Simulation summary

| formula | symmetry | system | functional | remark | result |
|---|---|---|---|---|---|
| zinc-blende InP | F-43m | vacancy of P next to interstitial H, charge +2, C3v symmetry, local vibrational mode: the 2nd highest of 2, a bend or wag of H across its bond to In, 2-fold degenerate | PBEsol at r2SCAN's lattice | - | ω_harm (64-site cell, 1 k-point) 418 1/cm |
| hafnon (HfSiO4) | - | P_Si-Y_Hf complex, charge +1, spin 1/2, about Cs symmetry, nucleus: Y with 8 O at 2.19 to 2.48 Å, part of the defect, 2.48 Å from the atom with the most spin | PBEsol on HSE06 geometries | the isotropic part lacks core polarization | A_iso(⁸⁹Y) 1.67 MHz; Y-89 axial HFCC b (A∥ = a_iso + 2b) 0.03 MHz |
| Ru(0001), with a quarter layer of O in hcp hollows (2×2) | - | gain peak (mostly the antisymmetric deformation of CH3 bonded to N; the 2nd highest in wavenumber of 3 such) in the infrared difference spectrum (after less before, reacting groups only, field normal to the surface, 20 cm-1 line width) of the step Hf(NMe2)4 → Hf(NMe2)3* + NMe2*, 1.0 nm² cell | r2SCAN+rVV10 | not checked against measurements; the product may have lower forms | integrated absorption intensity A gained per cell, as for one IR line of equal height 5.7 km/mol |
| amorphous-Al2O3/β-Ga2O3(-201) stack | - | O atom (bonded to 2 Al at 1.76 to 1.86 Å and 1 Ga at 2.12 Å; 2.5 Å from the defect's centre; 1.2 Å into the amorphous Al2O3 from the interface) at interstitial H (charge -1; 1.1 Å into the amorphous Al2O3 from the interface) in a stack | r2SCAN ΔSCF on HSE06 geometries | atoms' shifts narrowly missed their lab check; one small model of the interface; the glass has partly ordered; includes this model's interface dipole | O 1s CLS vs. the mean O 1s line in pristine β-Ga2O3 -0.62 eV |
| monoclinic InGaZnO4 | P2/m, No. 10 | Co_Ga center, Ga and Zn ordered in rows, charge -1, spin 3/2, about Cs symmetry, nucleus: O with 1 Ga at 1.85 Å, 2 Zn at 1.95 to 2.19 Å and 1 Co at 2.02 Å, 2.02 Å from the atom with the most spin, mean of 2 alike | DD-PBE0 on HSE06 geometries | - | ¹⁷O hyperfine coupling (Axx + Ayy + Azz)/3 -13.0 MHz; anisotropic part b of the ¹⁷O hyperfine interaction (A∥ = a_iso + 2b) -2.15 MHz; oxygen-17 quadrupole coupling constant (QCC) 3.74 MHz; net unpaired spin inside the atomic Voronoi polyhedron 0.045 electrons |
| pristine Co(0001) | - | ordered monolayer of the carboxylic acid C7HF5O2 (R-COOH → RCOO* + ½ H2, R = pentafluorophenyl), 2.72 molecules per square nanometre, with 1 in the computational cell | r2SCAN+rVV10 on rev-vdW-DF2 geometries | not checked against measurements | energy of reaction per attached molecule starting from the unfunctionalised substrate and the gas (negative if downhill) -1.39 eV; bare-surface work function Φ0 5.10 eV |
| perovskite SrHfO3:Ce (1 Ce_Hf per 8 f.u.) | - | P-1 phase, no external stress, a ≤ b ≤ c in pseudocubic notation | DFT (PBEsol) | not checked against measurements | lattice constant a 4.092 angstrom; b lattice parameter 4.099 angstrom; c-axis lattice constant 4.101 angstrom; formula-unit volume 68.77 Å3; avg. ∠M–X–M (X = anion linking MX₆ octahedra) 154.7 °; maximum deviation from 90° of the angles between lattice vectors 0.5 ° |
| β-Si3N4(0001) terminated with 6.0 NH2 and 6.0 NH groups per nm² | - | reaction N-H* + N-Ti(NMe2)3* → (N)2Ti(NMe2)2* + HNMe2 (later ligand exchange; following N-H* + Ti(NMe2)4 → N-Ti(NMe2)3* + HNMe2; the grafted Ti is bonded to one NH of the surface), cell area 1.50 nm² | rev-vdW-DF2//r2SCAN+rVV10 | r2SCAN+rVV10 missed its lab check on barriers; may be largely strain | barrier height ΔE‡ 1.11 eV; reverse barrier from the adsorbed products 0.91 eV |
| ordered Hf0.5Zr0.5O2 | Pc, No. 7 | Au_Hf center, net spin moment: 0 μB for charge -3, 1 μB for charge -4 | DD-r2SCAN | it has rearranged away from the named sites; one charge is never the lowest (negative U) | (3-/4-) transition level above the valence band 5.62 eV; (3-/4-) transition level below the conduction band 0.71 eV |
| AlH(CH3)2* → Al(CH3)2* + H* on a NiAl(110) slab (Al/Ni-terminated) with a preadsorbed EtCp coverage of 3.0 nm⁻² | - | supercell area of 1.64 nm² | harmonic transition-state theory on optB88-vdW//rev-vdW-DF2 | the same calculation in rev-vdW-DF2 missed its lab check on clean surfaces' barriers; the layer rearranges into a higher form than its reference, and a lower one may exist | log10(k1/s⁻¹), forward step, T = 200 °C 11.6; log10(k1/s⁻¹), forward step, T = 300 °C 11.9; log10(k1/s⁻¹), forward step, T = 400 °C 12.2; log₁₀(k_−1/s⁻¹), reverse step, per site with θ = 1 for each reacting adsorbate, T = 300 °C 13.0 |
| cubic Cu | Fm-3m, No. 225 | randomly distributed Zn_Cu substitutional defects, concentration of 12.0 per 100 host sites | DFT (PBEsol) | - | smallest nearest-neighbour separation between zinc atoms 2.56 angstrom; minimum Zn–Cu nearest-neighbor distance 2.50 angstrom; smallest nearest-neighbour separation between copper atoms 2.50 angstrom |
| Si | - | C_Si-Te_Si complex, charge +1, spin 1/2, about C3v symmetry, nucleus: Si with 1 C at 1.92 Å and 3 Si at 2.36 to 2.41 Å, 1.92 Å from the atom with the most spin, mean of 3 alike | r2SCAN on HSE06 geometries | sensitive to the k-mesh | net unpaired spin inside the atomic Voronoi polyhedron -0.002 electrons |
| V_N defect in the interface region of Si3N4 on GaN(1-100) | - | 0.5 Å deep in GaN from interface 2, site coordinated by 3 Ga and 1 Si | HSE06 hybrid DFT | one site in one model; shallow levels aren't counted; includes a wider rearrangement of the stack | stable charge state q at EF = EV (GaN) 3 e; charge state with the lowest formation energy for EF at the CBM of GaN -1 e |
| 4H-SiC | - | W_C center, 4H, W on the C(h) site, off-center (interstitial–vacancy-like), q = +3, 1 unpaired electron, 1×10²⁰ cm⁻³, no free-carrier scattering | r2SCAN + T-matrix and Boltzmann transport | this method missed its lab check on dopants that give free carriers; the defect's scattering is probably a little low; leaves out scattering by the defect's spin or reorientation | lattice thermal conductivity perpendicular to the c axis at 300 K 87.3 W/(m·K); κL ∥ c at 300 K 82.6 W/(m·K) |
| a single Fe adatom on bare tetragonal W2N(001), of the β-Mo2N type | - | - | rev-vdW-DF2 | the same calculation in r2SCAN+rVV10 missed its lab check on metal adatoms; the adatom is metastable, as it's lower once it enters or rearranges the surface; the surface is metastable, as it has a lower form | ΔE_ads from the free atom (negative = exothermic) -4.285 eV |
| V_O carrying 2 extra H atoms near the Al2O3/GaN(0001) heterointerface | - | 2.7 Å deep in a-Al2O3 on Ga-face GaN (0001), interface 1 | HSE06 hybrid DFT | one site in one model; includes a wider rearrangement of the stack; a lower structure may be missing; not checked against measurements | −ΔE for the capture of 2 free H atoms, with q = +2 before and after capture 3.25 eV; E_bind (positive = bound) referenced to 2 H atoms in vacuum, EF = (E_VBM + E_CBM)/2 of GaN 3.25 eV; energy released on binding 2 free H atoms, EF = E_CBM of GaN 5.03 eV |
| hydroxylated monoclinic HfO2(-111) with 2.3 singly coordinated (terminal) OH, 2.3 bridging OH and 2.3 H2O per nm² | - | reaction O-H* + GaMe3 → O-GaMe2* + CH4 (first ligand exchange), 1.31 nm² supercell | transition-state theory on RPBE//r2SCAN+rVV10 | r2SCAN+rVV10 missed its lab check on barriers | log₁₀ of the rate of crossing the barrier from the gas, per free site, in s⁻¹, at p = 1 Torr and T = 100 °C -9.9; log₁₀ of the rate of crossing the barrier from the gas, per free site, in s⁻¹, at p = 1 Torr and T = 200 °C -7.9; log₁₀ of the rate of crossing the barrier from the gas, per free site, in s⁻¹, at p = 1 Torr and T = 300 °C -6.5; log₁₀ of the rate of crossing the barrier from the gas, per free site, in s⁻¹, at p = 1 Torr and T = 400 °C -5.5 |
| In-Ga-Zn oxide (amorphous, 1:2:1 metal atomic ratio) | - | O atom (of a hydroxyl; neighbours In at 2.17 Å (which has 5 O), In at 2.26 Å (6 O), Zn at 2.26 Å (5 O); H at 0.971 Å; 0.97 Å from the defect) at interstitial H (charge +1; as a hydroxyl; nearest metals In at 2.6 Å, Zn at 2.7 Å, In at 2.8 Å, Zn at 2.9 Å and In at 3.0 Å), smeared by 1 eV, energy axis anchored to the peak position measured for ZnO | LAK with a full core hole on r2SCAN geometries | not checked against measurements; a learned potential made the glass | O K-edge XAS peak cross-section (1st of 3 peaks) 1.35 Mb; oxygen K-edge photoabsorption cross section at peak 2 of 3 0.59 Mb; O K-edge XANES intensity at the top of peak 3 of 3 (as a cross section) 0.49 Mb |
| gaseous Mn(CF3)(CO)4 | - | name: tetracarbonyl(trifluoromethyl)manganese | G0W0@ωB97X-D3(BJ)//ωB97X-D3(BJ) | not checked against measurements | binding energy of occupied level 1, counted from the highest, with levels of like energy grouped 9.0 eV; binding energy of occupied level 2, counted from the highest, with levels of like energy grouped 9.2 eV; binding energy of occupied level 3, counted from the highest, with levels of like energy grouped 10.6 eV; binding energy of occupied level 4, counted from the highest, with levels of like energy grouped 14.7 eV; binding energy of occupied level 5, counted from the highest, with levels of like energy grouped 14.8 eV; binding energy of occupied level 6, counted from the highest, with levels of like energy grouped 15.2 eV |
| O in a subsurface interstitial site of TiN(100) | - | least tightly bound of 7 adsorbed O per cell (9.8 per nm²), incorporated at its most favorable site 2.15 to 4.3 Å into the slab, with the others kept on the surface | BEEF-vdW on rescaled rev-vdW-DF2 geometries | the same calculation in rev-vdW-DF2 missed its lab check on pure metals; metastable, as a structure with a displaced host atom lies over 1 eV lower; reference state: metastable, as a structure with a displaced host atom lies over 1 eV lower | energy difference ΔE with respect to O at the surface adsorption site 3.15 eV |
| aqueous cleavage of the Ge-Ge bond of GeH(GeH3)(OH)-GeH3 (a cluster model of germanium) by HF with H3O⁺ | - | 1 M pre-complexed etchant, +3 explicit H2O, associative route | PBE0-D3(BJ)/SMD//B3LYP-D4 | this method missed its lab check; ωB97M-V's barriers for Ge and SiGe are far above those from measured etch rates | Gibbs energy of activation at 25 °C taken as the largest increase from the reactants or any preceding minimum 144.3 kJ/mol; per-bond log10 TST rate (rate in s⁻¹) for 1 M preassociated etchant at T = 25 °C -12.5 |
| clean (10-10) surface of wurtzite ZnO | - | Cl atom (bonded to 2 Zn of the surface) of reacted HCl (split into Cl (on Zn) and H (on O)), adsorbed at an areal density of 0.75/nm² | HSE06 ΔSCF on r2SCAN+rVV10 geometries | not checked against measurements; other products may be lower | Cl 2p3/2 XPS chemical shift referenced to the Cl atom bonded to H in the free HCl molecule -3.65 eV |
| In-Ga-Zn oxide (amorphous, 2:3:1 metal atomic ratio) | - | O atom (bonded to 1 In and 2 Ga; 2.54 Å from the defect) at interstitial H (charge -1; as a hydroxyl; nearest metals Ga at 2.5 Å, In at 2.7 Å, Ga at 2.9 Å, In at 2.9 Å and Ga at 3.1 Å) | HSE06 on r2SCAN geometries | such values missed their lab check; a learned potential made the glass; metals trap two of the electrons, and in HSE06 such forms are almost never as stable as charge +1 | ¹⁷O quadrupolar coupling constant C_Q 4.47 MHz |
| monoclinic ZrO2 | - | N_O-Sc_Zr complex, charge -1, spin 1/2, on the O site with 4 Zr at a mean 2.21 Å, about C1 symmetry, nucleus: Zr with 6 O at 2.09 to 2.25 Å and 1 N at 2.21 Å, 2.21 Å from the atom with the most spin | DD-PBE0 on HSE06 geometries | this charge is never the stable one; the isotropic part is numerically unsure by about 3 MHz; the isotropic part lacks core polarization | ⁹¹Zr Fermi contact term A_iso 10.2 MHz |